## rearranged bare β-Ga2O3(010) after HCl adsorption to a coverage of 10.2 nm⁻², reaction HCl(g) → HCl(surface, split or whole), 1.37 nm² slab cell
RPBE//r2SCAN+rVV10 results
remark: not checked against measurements; a rebuilt layer, which a real surface needn't reach
average ΔE of reaction over the coverage range from zero to the present coverage: -0.94 eV
average reaction energy from 7.3 per nm² to this coverage: -0.50 eV

## vitreous HfSiO4, reaction Hf-O + H2S → Hf-SH + H-O of one molecule with one Hf-O bond, search over bonds of this kind, lowest result
PBE0-D3(BJ) on r2SCAN+rVV10 geometries results
remark: the same calculation in r2SCAN+rVV10 missed its lab check on reaction energies; a learned potential made the glass; the search is unsure in glasses with a metal; the attacked bond doesn't fully break
overall reaction energy from the free gas molecule and guest-free glass to the product (negative if downhill): -1.23 eV

## Si28B6P4O75 model of BPSG with three B and two P for every 14 Si, reaction B-O + H2S → B-SH + H-O of one molecule with one B-O bond, breaking one 1.36 Å bond picked to give a low-energy product, where the target B has 3 bonds to O and the outgoing O has 1 to B and 1 to Si, meeting at 149°
r2SCAN+rVV10 results
remark: the glass is a bond-switching model
zero-point energy correction to the pre-reaction complex energy (relative to the free gas and the empty glass): 0.07 eV
ΔZPE‡ relative to the separated gas molecule and glass host: 0.00 eV

## (0001) face of hexagonal-phase La2O3 after hydroxylation, with OH at an areal density of 10.0 nm⁻², N atom (in C6H19N3OTa; bonded to 2 C and Ta) of the adsorbed product of the step O-Ta(NMe2)4* + H2O → O-Ta(NMe2)3(OH)* + HNMe2 (earlier: Ta(NMe2)5 binds at O-H and loses NMe2 as HNMe2), coverage 0.83 × 10¹⁴ cm⁻²
r2SCAN ΔSCF on r2SCAN+rVV10 geometries results
remark: not checked against measurements; one of several forms of this termination; the surface is metastable, as it has a lower form; the product may have lower forms
initial-state part of the N 1s shift relative to N bonded to 2 C and Ta in gaseous Ta(NMe2)5, a mean over 5 such atoms: -1.26 eV